| crystal | symmetry | case | method | lowest zone-center optical phonon frequency (negative if imaginary) [cm⁻¹] |
|---|---|---|---|---|
| HfWCu | P4/nmm | - | DFT-PBEsol | 76.09 |
| Y3PdGa2 | P4/mmm | - | PET-OMat-S (machine-learned potential) | 69.84 |
| Sr2Cu | Pnnm | - | MACE-MPA-0 (machine-learned potential) | 42.34 |
| Sr2CuO3 | Immm | +2.4% biaxial strain in the (001) plane | DFT (r2SCAN) | 117.3 |
| RbAgH2I4 | I222 | - | vdW-DF3-opt2 | 15.82 |
| BaBi2Se4 | R-3m | - | rVV10 | 26.74 |
| Hf2SiGeO8 | I-4m2 | - | HISS | 141.1 |
| In4Co | I4/m | on the lattice of Mg4Co | DFT-PBEsol | 62.61 |